Calculated properties

At the DFT (PBE) level, ordered Sn0.625Ge0.125Si0.25 (Cm, #8) shows an energy of formation of 0.1 eV per atom.
According to DFT (LDA), a 2D slab of Nb4TeS3Se4 has an energy of formation of -0.9 eV per atom.
At the DFT (PBE) level, BaCuNiAs2 (I-4m2, #119) shows an energy of formation of -0.6 eV per atom.
According to PET-MAD-S 1.6 (machine-learned potential), V3BiSb (R-3m, #166) has an energy of formation of 0.0 eV per atom.
According to rev-vdW-DF2, a 2D slab of NbSnSe2Te2 (P2/m, #10) (1-layer) has an energy of formation of -0.3 eV per atom.
According to PBE+D2, SbVC2 (R3m, #160) (remark: doubtful: it includes the strain energy of another functional's geometry) has an energy of formation of 0.7 eV per atom.
In the lab, In2O3 (R-3c) shows a formation enthalpy of -925.92 kJ/mol (α, 298 K). At the DFT (PBEsol) level, rh-indium sesquioxide shows an energy of formation of -1.7 eV per atom.
According to PET-OMAD-S (machine-learned potential), SnGeSeS (Amm2, #38) has an energy of formation of -0.3 eV per atom.
In experiments on Ta2O5 (phase not stated), the formation enthalpy is -2047 kJ/mol (298 K). According to DFT (r2SCAN), tantalum(V) oxide (Pmmn, #59) has an energy of formation of -3.1 eV per atom.
At the DFT (PBEsol) level, Ti8CN3 (C222) shows an energy of formation of -1.3 eV per atom.
As measured, TiO2 (phase not stated) has a formation enthalpy of -944.7 kJ/mol, or -3.264 eV/atom (298 K). According to DFT (LDA), TiO2-II (Pbcn) has an energy of formation of -3.5 eV per atom.
At the PET-OMat-S (machine-learned potential) level, a 2D slab of Ga2Se2Te (R-3m, #166) (1-layer) (remark: doubtful: it includes the strain energy of another functional's geometry) shows an energy of formation of -0.3 eV per atom.
At the vdW-DF-cx level, WMoIrCo5 (Amm2, #38) (remark: doubtful: it includes the strain energy of another functional's geometry) shows an energy of formation of -0.2 eV per atom.
According to DFT (LDA), Mn2SeSO8 (Amm2, #38) (remark: doubtful: it includes the strain energy of another functional's geometry) has an energy of formation of -1.4 eV per atom.
At the DFT (PBE) level, Co3PtGeSi3 (R3) shows an energy of formation of -0.4 eV per atom.
According to PET-OMat-S (machine-learned potential), Ti2VN3 (I4/mmm, #139) has an energy of formation of -1.5 eV per atom.
Experimentally, Li2HfO3 (monoclinic, C2/c) has a formation enthalpy of -1774 kJ/mol (298 K). According to DFT (LDA), lithium hafnate (C2/m, #12) has an energy of formation of -3.1 eV per atom.
At the PET-OMat-S (machine-learned potential) level, CdHgZnTe3 (Imm2, #44) shows an energy of formation of -0.4 eV per atom.
At the rev-vdW-DF2 level, a 2D slab of SnSTe (P3m1, #156) (1-layer) shows an energy of formation of -0.1 eV per atom.
According to DFT (PBE), CeNi2SiGe (I4mm, #107) has an energy of formation of -0.7 eV per atom.
At the DFT (PBE) level, TiSn2SiO8 (C2/m, #12) shows an energy of formation of -2.1 eV per atom.
According to DFT (r2SCAN), MnPdSi (P-62m) has an energy of formation of -0.5 eV per atom.
In the lab, HfN (Fm-3m) shows a formation enthalpy of -368.84 kJ/mol (298 K). According to DFT (r2SCAN), hafnium mononitride (P63/mmc, #194) (remark: doubtful: it includes the strain energy of another functional's geometry) has an energy of formation of -2.0 eV per atom.
At the revPBE level, WMoS2O2 (Cmmm, #65) (remark: doubtful: it includes the strain energy of another functional's geometry) shows an energy of formation of -0.9 eV per atom.
According to DFT (PBEsol), Cu2HfP2 (P-3m1, #164) has an energy of formation of -0.7 eV per atom.
At the DFT (LDA) level, a 2D slab of GeSb2Se4 (R3m, #160) (1-layer) shows an energy of formation of -0.2 eV per atom.
In the lab, SiO2 (P41212) shows a formation enthalpy of -215.95 kcal/mol (β-cristobalite, 298 K, low-temperature form, below 523 K). According to DFT (r2SCAN), alpha-cristobalite silicon dioxide (remark: doubtful: it includes the strain energy of another functional's geometry) has an energy of formation of -3.0 eV per atom.
According to DFT (r2SCAN), ordered Sn0.5Si0.5O2 (F222, #22) (remark: doubtful: it includes the strain energy of another functional's geometry) has an energy of formation of -2.2 eV per atom.
According to DFT (PBEsol), KCuBi2O6 (R32, #155) (remark: doubtful: it includes the strain energy of another functional's geometry) has an energy of formation of -0.9 eV per atom.
In experiments on GaP (sphalerite, F-43m), the formation enthalpy is -24.4 kcal/mol (298 K, dissociation pressure). According to SevenNet-0 (machine-learned potential), wurtzite GaP (P63mc) has an energy of formation of -0.4 eV per atom.
At the PBE+D3(BJ) level, a 2D slab of PbGeAs2 (Cm, #8) (1-layer) shows an energy of formation of 0.3 eV per atom.
At the DFT (PBEsol) level, HfSiGeN4 (Cm, #8) (remark: doubtful) shows an energy of formation of -0.8 eV per atom.